Crystal  System  Functional  Remark  Result
hydroxylated α-Al2O3(1-102) surface with 4.1 terminal and 4.1 bridging OH groups per nm²  surface Al atom (bonded to 5 O, and to Cl of the adsorbate; 1.6 Å below the adsorbate-free surface's top heavy atom) beside reacted SiCl4 (split into Cl3Si (on O) and Cl (on Al)), coverage = 0.82/nm2  r2SCAN on r2SCAN+rVV10 geometries  other products may be lower  ground-state q_Bader(Al) 2.50 e; Bader charge of Al with the core hole (hole charge included) 2.87 e
aluminium arsenide  (O_As + O_As) complex, charge +2, atom: Al with 2 O at 1.89 Å and 2 As at 2.58 Å, 1.9 Å from the defect  r2SCAN  -  Al Bader charge q (ground state) 2.20 e; change in Al Bader charge relative to the perfect crystal 0.21 e
bare Al(111)  surface Al atom (bonded to 6 Al, and to C and Co of the adsorbate; 0.3 Å above the adsorbate-free surface's top heavy atom) beside the adsorbed product of the step Co(C5H5)(CO)* → Co(C5H5)* + CO* (earlier: CoCp(CO)2 dissociates at its bond to CO), coverage 0.91 per nm²  r2SCAN on r2SCAN+rVV10 geometries  the product may have lower forms  ground-state q_Bader(Al) 1.06 e; Bader charge of Al with the core hole (hole charge included) -0.32 e
Si(100)-(2×1) with one NH2 and one H coadsorbed on each dimer in a non-alternating arrangement along the row  Al atom (bonded to O and 2 C, and to N of the surface) of intact adsorbed AlMe2(OiPr), coverage = 0.85/nm2  r2SCAN on r2SCAN+rVV10 geometries  -  ground-state q_Bader(Al) 2.36 e; Bader charge of Al with the core hole (hole charge included) 2.55 e; Bader electrons gained by the adsorbate upon core-hole creation (overestimates the charge transfer) 0.18